First-principles data

According to HSE06 on r2SCAN geometries, a Ga atom (neighbours O at 1.79, 1.83 and 1.85 Å; nearest metal Ga at 2.90 Å; 1.86 Å from the defect) at an O vacancy (charge +1; the missing O was bonded to 2 Ga and 1 Zn; nearest metals Ga at 1.7 Å, Ga at 1.9 Å, Zn at 2.3 Å, Ga at 3.6 Å and In at 3.8 Å) in low-density a-InGaZnO4 (ρ = 4.75 g/cm³) (remark: a learned potential made the glass; this form is never the stable one in HSE06) has a l = 0 component of the spin population in the atom's PAW augmentation sphere of 0.035 electrons, an α minus β p-electron population in the atom's PAW sphere of 0.058 electrons and a nd↑ − nd↓ in the atom's PAW sphere of 0.015 electrons.
According to optB88-vdW//PBE0-D3(BJ), the gas-phase reaction Rh(MeCp)(chd) → Rh(cyclo[CH2CHCHCHCHCH]) + cyclo[C(CH3)CHCH2CHCH] (chd: 1,3-cyclohexadiene) (remark: not checked against measurements; a ground state's spin is unsure) has a reaction enthalpy at 298 K of 325.9 kJ/mol.
At the transition-state theory on r2SCAN+rVV10 level, trichloro(cyclopentadienyl)hafnium adsorbed on a full inhibitor layer of bis(dimethylamino)dimethylsilane (bound by SiMe2(NMe2)2 → SiC6H17N2* + ½ H2; 1.9 per nm²) on clean ruthenium (0001) surface (supercell area of 1.57 nm²) (remark: not checked against measurements; with estimated vibrations) shows a log10 of the rate coefficient for molecular desorption in s⁻¹ at 150 °C of 12.0.
At the r2SCAN+rVV10 level, the reaction Ge2H6 → Ge2H5* + H* (with the H going to the surface's O, opening one of the surface's Si-O bonds) on dried amorphous SiO2 surface exposing strained Si sites (free OH density 1.4 nm⁻²) (supercell area of 1.45 nm²) (remark: not checked against measurements; one patch of a glass that a learned potential made; the slab has a lower form) shows a reaction energy with the products still adsorbed, referenced to the separated reactants of -1.29 eV.